Simulation summary

[hybrid DFT (HSE06)] CaZr2TeO8 [Cmmm]: lattice constant a = 6.743 Å, lattice parameter b = 6.876 Å, c lattice constant = 6.586 Å, density ρ = 5.200 g/cm^3, average nearest-neighbor distance = 1.980 Å
[DFT (r2SCAN)] rhombohedral AlN [R3m, No. 160]: lattice constant a = 3.094 Å, c lattice constant = 37.65 Å, density ρ = 3.271 g/cm^3, average nearest-neighbor distance = 1.889 Å, shortest bond length from N to its first coordination sphere = 1.887 Å, distance from N to its farthest first-shell neighbor = 1.898 Å [experiment: AlN (P63mc): density = 3.3 g/cm³ (ceramic, AlN > 97%)]
[DFT (r2SCAN)] cubic SnMn4Mg [F-43m, No. 216]: lattice constant a = 6.803 Å, density ρ = 7.654 g/cm^3, average nearest-neighbor distance = 2.541 Å, average bond length from Mn to its 6 closest atoms = 2.405 Å
[DFT (r2SCAN)] ZrFeRhGa [F-43m]: lattice constant a = 6.152 Å, density ρ = 9.120 g/cm^3, average nearest-neighbor distance = 2.664 Å, shortest bond length from Fe to its first coordination sphere = 2.664 Å, distance from Fe to its farthest first-shell neighbor = 2.664 Å
[DFT (r2SCAN)] tetragonal InTa3 [P4/mmm, No. 123]: lattice constant a = 3.431 Å, c lattice constant = 6.357 Å, density ρ = 14.59 g/cm^3, average nearest-neighbor distance = 2.868 Å
[hybrid DFT (HSE06)] tetragonal ordered Sc0.5Al0.5N [P4/mmm, No. 123], biaxial ε∥ = +1.2%, (001) plane: lattice constant a = 3.080 Å, c lattice constant = 4.278 Å, density ρ = 4.090 g/cm^3, average nearest-neighbor distance = 2.139 Å, shortest bond length from Sc to its first coordination sphere = 2.139 Å, distance from Sc to its farthest first-shell neighbor = 2.178 Å
[r2SCAN+rVV10] Mo2CrS2Se4 [P3m1], -3% biaxial strain in the (0001) plane (remark: not the ground state; doubtful): lattice constant a = 3.128 Å, c lattice constant = 20.01 Å, density ρ = 6.113 g/cm^3, average nearest-neighbor distance = 2.432 Å, shortest bond length from Mo to its first coordination sphere = 2.496 Å, distance from Mo to its farthest first-shell neighbor = 2.496 Å
[hybrid DFT (HSE06)] Au2Ga2GeO6 [C2/m], at 9 GPa: lattice constant a = 5.009 Å, lattice parameter b = 8.710 Å, c lattice constant = 6.221 Å, density ρ = 8.849 g/cm^3, average nearest-neighbor distance = 1.916 Å, mean distance d_avg of the 2 nearest atoms from the Au site = 2.028 Å
[DFT (r2SCAN)] trigonal Cd6Se5Te [P3m1, No. 156]: lattice constant a = 4.389 Å, c lattice constant = 21.49 Å, density ρ = 5.543 g/cm^3, average nearest-neighbor distance = 2.671 Å
[DFT (r2SCAN)] orthorhombic IrRuY [Imma, No. 74]: lattice constant a = 5.161 Å, lattice parameter b = 5.403 Å, c lattice constant = 7.633 Å, density ρ = 11.93 g/cm^3, average nearest-neighbor distance = 2.770 Å, shortest bond length from Ir to its first coordination sphere = 2.670 Å
[DFT (r2SCAN)] Sn2Pb3Si3 [Cmm2]: lattice constant a = 8.772 Å, lattice parameter b = 8.869 Å, c lattice constant = 6.367 Å, density ρ = 6.324 g/cm^3, average nearest-neighbor distance = 2.596 Å, shortest bond length from Si to its first coordination sphere = 2.446 Å
[DFT (r2SCAN)] monoclinic AlInSc4N6 [C2/m, No. 12]: lattice constant a = 5.484 Å, lattice parameter b = 9.409 Å, c lattice constant = 5.476 Å, density ρ = 5.059 g/cm^3, average nearest-neighbor distance = 2.169 Å, interaxial angle β in the conventional cell = 109.5 °